Crystal	Case	Method	Remark	Activation energy relative to the separately adsorbed reactants [eV]
reaction Ru(acac)2(CO)2* + H* → Ru(acac)(CO)2* + Hacac* on Ru(10-15)	Hacac: acetylacetone (enol), acac: acetylacetonate	optB88-vdW//rev-vdW-DF2	the same calculation in rev-vdW-DF2 missed its lab check; a lower path, on which other bonds change too, may exist; only an estimate, as no saddle converged	0.70
the reaction Al(CH3)* + H* → Al* + CH4* on Al-terminated θ-CuAl2(001)	-	rev-vdW-DF2	this method missed its lab check; a lower minimum lies just before the saddle	1.43